Task: estimate the r²SCAN result for the ZnTe (110)/Ba interface.
Answer: interfacial energy per unit area (γ$_{int}$) -3.04 J/m²

Q: What does a dielectric-dependent hybrid with spin–orbit coupling give for the interface of Sr$_{0.5}$Ca$_{0.5}$ZrO$_{3}$ with KNbO$_{3}$ grown on KNbO$_{3}$(001)?
A: The ΔE$_{v}$ (Sr$_{0.5}$Ca$_{0.5}$ZrO$_{3}$ relative to KNbO$_{3}$) is -0.525 eV, the calculated energy gap of Sr$_{0.5}$Ca$_{0.5}$ZrO$_{3}$ is 5.98 eV and the calculated energy gap of KNbO$_{3}$ is 2.89 eV.

Q: What does r2SCAN+rVV10 with HSE06 band edges give for a zircon-type HfSiO$_{4}$ (100)/TiO$_{2}$ (110) (P4$_{2}$/mnm) junction?
A: The ΔE$_{v}$ (HfSiO$_{4}$ relative to TiO$_{2}$) is -1.63 eV and the ΔE$_{c}$ (HfSiO$_{4}$ relative to TiO$_{2}$) is 2.29 eV.

Task: estimate the r2SCAN+rVV10 result for Fm-3m Na2Se(111) on P63/mmc MoSe2(0001).
Answer: interfacial work of separation 0.277 J/m², d$_{min}$ (film–substrate) 2.97 angstrom and interface dipole -0.532 eV